Computed values

HSE06-D3(BJ)//r2SCAN+rVV10 gives the reaction O-La(C5H5)2* + O3 → O-La(C5H5)(C5H5O3)* (oxidant's insertion; following O-H* + LaCp3 → O-La(C5H5)2* + CpH; the grafted La is bonded to two O and two OH of the surface) on hydroxylated (101) surface of α-cristobalite SiO₂, 4.9 OH nm⁻², all single silanols (surface cell area 1.63 nm²) (remark: not checked against measurements) a reaction energy at the most stable site found, from separated reactants to product of -1.13 eV. optB88-vdW//rev-vdW-DF2 gives the reaction SiHCl3* → SiHCl2* + Cl* on Si-terminated tetragonal MoSi2(112) precovered with 1.8 C6H6 per nm² (1.65 nm² cell) (remark: not checked against measurements; an adsorbed state may be short-lived) an energy of reaction with all species adsorbed separately of -0.91 eV. r2SCAN+rVV10//rev-vdW-DF2 predicts that Cl loss from SiHCl₃* to give SiHCl₂* and Cl* on the Si-terminated (10-12) facet of NbSi₂ already carrying 6.5 Br adatoms per nm² (1.53 nm² surface supercell) (remark: not checked against measurements; the surface itself rearranges) has an energy of reaction with all species adsorbed separately of 0.88 eV. optB88-vdW//rev-vdW-DF2 predicts that the reaction MoO2Br2* + SiI3* → MoO2Br* + SiBrI3* on Si-terminated Mo5Si3(110) (remark: this method puts whole depositions too far uphill) has an energy of reaction with all species adsorbed separately of -0.39 eV. rev-vdW-DF2 predicts that Mo(NH₃)P* dissociation to Mo(NH₃)* and P* on the Mo/N termination of β-Mo₂N(001) (remark: this method puts whole depositions too far uphill) has an energy of reaction with all species adsorbed separately of 0.10 eV. optB88-vdW//rev-vdW-DF2 predicts that the reaction Ti(cyclo[CCHCHCHCH])Cl3* → TiCl3* + cyclo[CCHCHCHCH]* on Si-terminated C49-TiSi2(021) (axes a < c < b) (remark: this method puts whole depositions too far uphill; the surface itself rearranges) has an energy of reaction with all species adsorbed separately of 0.22 eV. r2SCAN+rVV10//rev-vdW-DF2 predicts that the reaction Al(N(CH3)2)2(Cp)* → Al(N(CH3)2)(Cp)* + N(CH3)2* on Al/Cu-terminated η2-CuAl(001) (axes b < c < a) (remark: this method puts whole depositions too far uphill; an adsorbate's ring lies on the surface, and has nearly left its metal) has an energy of reaction with all species adsorbed separately of 0.41 eV. optB88-vdW//rev-vdW-DF2 gives cyclo[C(CH₃)(NCH₃)N(CH₃)SiH](ads) → SiHC(CH₃)(NCH₃)₂(ads) on Ni(111) (remark: not checked against measurements) an energy of reaction with all species adsorbed separately of 0.67 eV. r2SCAN+rVV10//rev-vdW-DF2 gives cyclo[C(CH₂O)CHCHCHCH](ads) + O(ads) → cyclo[C(CHO)CHCHCHCH](ads) + OH(ads) on Pt(111) (remark: not checked against measurements) an energy of reaction with all species adsorbed separately of -0.45 eV. RPBE//rev-vdW-DF2 predicts that the dissociation of adsorbed Al(CH₃)₃ into adsorbed Al(CH₃)₂ and CH₃ on Al-terminated RuAl(100) with 5.6 preadsorbed Cl atoms per nm² (1.07 nm² surface supercell) (remark: this method puts whole depositions too far uphill; the search may have missed a lower arrangement of the layer) has an energy of reaction with all species adsorbed separately of -0.39 eV. r2SCAN+rVV10 predicts that the reaction Sr-O + HCl → Sr-Cl + H-O of one molecule with one Sr-O bond in amorphous SrTiO3 (at one 2.5 Å bond picked as typical, with the attacked Sr bonded to 8 O, and the leaving O to 1 Ti and 3 Sr at angles of 94°, 106° and 114° to the bond) (remark: this method missed its lab check on reaction energies; a learned potential made the glass; other bonds change too; the search is unsure in glasses with a metal; the molecule falls apart with no barrier; the attacked bond doesn't fully break) has a reaction energy relative to the gas-phase molecule and the pristine glass (negative = exothermic) of -0.47 eV. r2SCAN+rVV10//rev-vdW-DF2 predicts that the surface dissociation step CHCHCHCHCHCH(ad) → 2 CHCHCH(ad) on iridium(100) (remark: not checked against measurements) has an energy of reaction with all species adsorbed separately of -0.45 eV. RPBE//rev-vdW-DF2 gives CHC(O)CHC(O)O* dissociation to CC(O)CHC(O)O* + H* at the (100) surface of rhodium (remark: not checked against measurements) an energy of reaction with all species adsorbed separately of -0.20 eV. rev-vdW-DF2 predicts that the reaction Co(cyclo[CCHCHCHCH])* → Co* + cyclo[CCHCHCHCH]* on Co/Si-terminated CoSi2(110) (remark: this method puts whole depositions too far uphill) has an energy of reaction with all species adsorbed separately of -0.26 eV. rev-vdW-DF2//r2SCAN+rVV10 predicts that the reaction C(CH3)3* → H* + CH2C(CH3)2(g) (β-hydride elimination; the group's β H atom goes to a surface As atom that is two bonds from its site) at the two atoms of one dimer (As-C(CH3)3 and bare As) on otherwise clean AlAs(001)-c(4×4)β (for the centre dimer of a block in a cell of 1.28 nm²) (remark: not checked against measurements) has a reaction energy with products at infinite separation of 1.19 eV, a ΔE_rxn (adsorbed products, before desorption) of 0.87 eV and an energy of desorption of the gaseous product of 0.32 eV. r2SCAN on r2SCAN+rVV10 geometries predicts that the reaction Si-F + H2S → Si-SH + HF of one molecule with one Si-F bond in amorphous Si₃₆F₈O₆₈ representing fluorosilicate glass (SiOF) with 7 at.% F (at one Si–F bond of length 1.58 Å chosen for a low saddle-point energy, with nearest neighbours 1 F and 3 O for the attacked atom and 1 Si for the leaving atom) (remark: the same calculation in r2SCAN+rVV10 missed its lab check on reaction energies; the glass is a bond-switching model) has a reaction energy ΔE (from the isolated molecule and bare glass, byproduct released as gas, negative if favorable) of 0.99 eV. rev-vdW-DF2//r2SCAN+rVV10 predicts that the reaction GaCH3* → Ga* + CH3* (decomposition of an adsorbed fragment; the group's CH3 moves to a surface Ge atom that is two bonds from its site) bridging the two atoms of one dimer (Si and Si) on Si₀.₅Ge₀.₅(001)-(2×1) at the Si in-plane lattice parameter (ε = −2.0%), otherwise clean (surface cell area 2.36 nm²) (remark: not checked against measurements; one random arrangement of the alloy; the initial surface has a lower form; the surface rearranged as it relaxed) has an energy of reaction of -0.94 eV and a ΔEr to the product at the lowest-energy site found of -1.27 eV. HSE06-D3(BJ)//r2SCAN+rVV10 predicts that the reaction Ge2H6(g) + H* → GeH3* + GeH4(g) (exchange with a surface group; the molecule's Ge atom gives one of its own H atoms to the leaving group, and takes the surface's) at a surface Sn atom next to Ge on H-covered Ge(001)-2×1 (surface cell area 2.56 nm²) (remark: not checked against measurements; the path's product lies well above the lowest) has an energy change on going from the separated reactants to the separated products of 0.68 eV, a reaction energy from separated reactants to adsorbed products, before desorption of 0.43 eV and an energy of desorption of the gaseous product of 0.25 eV. RPBE//r2SCAN+rVV10 gives the reaction SiH2(g) → SiH2* (addition to dangling bonds; one Si atom bonds to the bare site) at a bare Si atom on otherwise H-covered 3C-SiC(001)-2×1 (a neighbouring Si bears H, 1.52 nm² cell) (remark: not checked against measurements; a structure isn't fully relaxed) a product energy referenced to the separated reactants of -2.05 eV. r2SCAN on r2SCAN+rVV10 geometries predicts that the reaction P=O + H2 → P(H)-OH of one molecule with one P=O bond in BPSG oxide with atomic ratios B/Si = 3/14 and P/Si = 2/14 (simulation cell Si₂₈B₆P₄O₇₅) (site: 1.45 Å P=O bond selected for low product energy, P coordinated by 4 O, the double-bond O by 1 P) (remark: the same calculation in r2SCAN+rVV10 missed its lab check on reaction energies; the glass is a bond-switching model) has a reaction energy relative to the gas-phase molecule and the pristine glass (negative = exothermic) of 0.40 eV. rev-vdW-DF2 gives MoOCl₃(ads) → MoOCl₂(ads) + Cl(ads) on Mo₃Si(110) (Si termination, Si precoverage 17.7 nm⁻²) (1.35 nm² surface supercell) (remark: this method puts whole depositions too far uphill; the surface itself rearranges; an adsorbed state may be short-lived; the search may have missed a lower arrangement of the layer) an energy of reaction with all species adsorbed separately of -0.42 eV. rev-vdW-DF2 predicts that the reaction Zr(CH2)(CH3)Cp2* → Zr(CH3)Cp2* + CH2* on Al-terminated D023-ZrAl3(110) (remark: this method puts whole depositions too far uphill) has an energy of reaction with all species adsorbed separately of -0.25 eV. PBE0-D3(BJ) on r2SCAN+rVV10 geometries gives the reaction Sn-O + HCl → Sn-Cl + H-O of one molecule with one Sn-O bond in amorphous SnO2 (at one 1.92 Å bond picked for a low transition state, with the attacked Sn bonded to 6 O, and the leaving O to 2 Sn at an angle of 140° to the bond) (remark: the same calculation in r2SCAN+rVV10 missed its lab check on reaction energies; a learned potential made the glass; other bonds change too; the search is unsure in glasses with a metal; the molecule falls apart with no barrier; the attacked bond doesn't fully break) a reaction energy relative to the gas-phase molecule and the pristine glass (negative = exothermic) of -0.40 eV. RPBE//r2SCAN+rVV10 gives the reaction NH2* → NH* + H* (decomposition of an adsorbed fragment; the group's H moves to a surface N atom that is three or more bonds from its site, and its N atom bonds to a surface In atom that is two bonds from its site) at two bonded surface atoms (In-NH2 and N-H) on otherwise clean InN(11-20) (1.40 nm² cell) (remark: not checked against measurements) an energy of reaction of 0.87 eV and a ΔEr to the product at the lowest-energy site found of 0.47 eV.